DFT results

crystal & space group & functional & lowest optical phonon at the zone centre (negative if imaginary) [cm⁻¹] \\
\hline
orthorhombic Zr3V2N5 & Immm & MACE-MPA-0 (machine-learned potential) & 106.8 \\
HfMo2N3 & P-6m2 & PET-MAD-S 1.6 (machine-learned potential) & 80.32 \\